DFT results

- monoclinic ZrO2 (P21/c), interstitial Mn, in the lowest form on its migration path: GGA-PBEsol (remark: a rival form or path lies close; not checked against measurements) ΔV_rel (q = +2, EF = EV) 5.9 Å3, ΔV_rel (q = +2, EF = EC) 7.8 Å3